Calculated properties

Task: estimate the SevenNet-l3i5 (machine-learned potential) result for HgCd3S3Se [Pm].
Answer: E_f -0.5 eV atom⁻¹

Task: estimate the WC result for BiK2LiF6 [R-3].
Answer: E_f -2.8 eV atom⁻¹

Task: estimate the HSE06 result for LaHfGe [Fmmm].
Answer: cell volume per atom 25 Å³ per atom

Q: What does HSE06 give for Al4GaAs3N2 [R3m] (remark: doubtful: it includes the strain energy of another functional's geometry)?
A: The E_f is -0.4 eV atom⁻¹.